When the (010) surface of Pb6Se5 (space group C2/m) (19.0 Å film) is calculated with PBEsol, the electronic density of states near the Fermi level (within about 0.2 eV) is 0.272 states/eV per atom.
When ClErH (space group R-3m, no. 166) is calculated with rVV10, the electronic density of states near the Fermi level (within about 0.2 eV) is 2.430 states/eV per atom, the spin polarisation near the Fermi level is -93.93 % and the largest single-site spin moment (m_max) is 2.544 μ_B.
When CoIrSc2 (space group P4/mmm, no. 123) is calculated with PBEsol+DMFT, the largest local d moment surviving at long times in the paramagnet is 0.341 μ_B and the highest instantaneous on-site magnetic moment of the d electrons is 1.461 μ_B.
When Al4GaN5 (space group I-4, no. 82) is calculated with rev-vdW-DF2 (remark: doubtful), the electron band mass is 0.38 m₀.
We ran SG4 on Si on the Nb site (Si_Nb) in B2Nb (space group P-3m1, no. 164) (on 1 of 18 sublattice sites) (remark: doubtful: it includes the strain energy of another functional's geometry) and found that its substitution energy E_sub is 4.63 eV.
We ran HSE06 on Mg on the Al site (Mg_Al) in NiAs-type AlAs (space group P63/mmc, no. 194) (on 1 of 18 sublattice sites) and found that its electronic density of states near the Fermi level (within about 0.4 eV) is 0.226 states/eV per atom.
When Se on the O site (Se_O) (site 1 of 2) in ramsdellite O2Ti (on 1 of 16 sublattice sites) is calculated with PBEsol, the substitution energy E_sub is 4.66 eV.
We ran PBEsol on InPt9Zn2 (space group P4/mmm, no. 123) and found that its electronic density of states near the Fermi level (within about 0.4 eV) is 0.750 states/eV per atom.
When AlCuRhSc (space group F-43m, no. 216) is calculated with SevenNet-0 (machine-learned potential), the B_0 is 140 GPa.
We ran SCAN+rVV10 on Ru5Ir (space group P-62m) and found that its electronic density of states near the Fermi level (within about 0.2 eV) is 0.717 states/eV per atom.
We ran PBEsol on Br on the O site (Br_O) in gamma-GeMg2O4 (on 1 of 32 sublattice sites) and found that its net spin magnetization integrated over the cell is 0.926 μ_B and its largest single-site spin moment (m_max) is 0.131 μ_B.
When the (10-10) surface of Se3Sn2Sr (space group P-3m1, no. 164) (14.8 Å slab) is calculated with r2SCAN, the conduction band minimum below the vacuum level is 3.99 eV.